DFT results

| Compound | System | Functional | Remark | Mean W–O bond distance across the interface between added atoms and substrate [angstrom] |
|---|---|---|---|---|
| bcc W(100) slab with one O adsorbate atom per surface supercell | 161 Å² surface cell | r²SCAN | the bare face reconstructs in this cell | 1.93 |